Calculated properties

Within PBEsol, Ni₂CoMg₆ in P2, monoclinic is found to have a net magnetization of 0.09 μB/atom. Within PBE, the (110) surface of FeCo2Pt in Pmmm (4.2 Å film) is found to have a net magnetization of 1.69 μB/atom.